Calculated properties

Within BEEF-vdW on rev-vdW-DF2 geometries, an ordered monolayer of the amine C4H11N (R-NH2 → RNH2*, R = butyl) on bare (110)-oriented RuAl surface (packing density 3.99 molecules/nm², 1 per supercell) (remark: this kind of calculation missed its lab check; r2SCAN+rVV10's magnetism here may be an artefact; such changes were mostly too negative) is found to have a coating-induced work function change of -2.56 eV. An ordered monolayer of the phosphonic acid C10H6F17O3P (R-PO(OH)2 → RPO3* + H2, R = 1H,1H,2H,2H-perfluorodecyl) on bare (110)-oriented NiAl surface (packing density 2.89 molecules/nm², 1 per supercell) was studied in rev-vdW-DF2 (remark: this kind of calculation missed its lab check; such changes were mostly too negative), where its coating-induced work function change equals 0.11 eV.